When a Zn atom (bonded to 5 O; to 4 O without the defect; 2.72 Å from the defect) at an O vacancy holding two H (charge +2; as one H on metal and a hydroxyl; the missing O was bonded to 2 In, 1 Ga and 1 Zn; nearest metals Ga at 1.7 Å, Zn at 2.2 Å, In at 2.3 Å, In at 2.3 Å and In at 3.7 Å) in amorphous InGaZnO4 (cooled at 270 K/ps) is calculated with LAK on r²SCAN geometries (remark: such values missed their lab check; a learned potential made the glass), the quadrupole coupling C_Q of ⁶⁷Zn is 24.0 MHz.